BeZn3S2Se2 (R3m), (11-20) surface, 7.6 Å film by DFT (PBEsol) → γ_surf 0.46 J/m²
WSSe (Pmma), neutral W vacancy (next to 4 S and 2 Se), 24-atom cell by r2SCAN+rVV10 → calculated electronic gap between occupied and empty levels 0.000 eV
Zn3MgCa2 (P63/mmc, #194) by SG4 → near-Fermi-level density of states (DOS, window half-width ≈ 0.4 eV) 0.545 states/eV per atom
Al2Ge2O7 (P21/c, #14) by MACE-MPA-0 (machine-learned potential) → arithmetic mean of the Voigt and Reuss shear moduli 61.92 GPa, E_Hill 157.0 GPa, ν_H 0.268, longitudinal wave speed c_L in a polycrystal 6.991 km s⁻¹, speed of sound (shear waves, polycrystal) 3.937 km s⁻¹, θ_D from elastic constants 573.4 K
ZnTiHfN (Cmcm, #63) by DFT (r2SCAN) → formation energy from the elements -1.18 eV/atom
Mn3Co4Si (I4/mmm), Al substituting for Si, 1 in 4 by r2SCAN+rVV10 → near-Fermi-level density of states (DOS, window half-width ≈ 0.4 eV) 0.577 states/eV per atom, spin polarisation near the Fermi level 68.11 %, net spin magnetisation per cell 51 μB, largest single-site spin moment (m_max) 3.161 μB
Sr6Mg2N (Fm-3m) by HSEsol → near-Fermi-level density of states (DOS, window half-width ≈ 0.4 eV) 0.785 states/eV per atom
Sr2SnS3 (C2/c), (110) surface, 10.8 Å film by DFT (PBEsol) → mean nearest-neighbor separation 2.704 Å, separation of the film's two opposite outermost atomic planes 10.14 Å, minimum interatomic distance 2.515 Å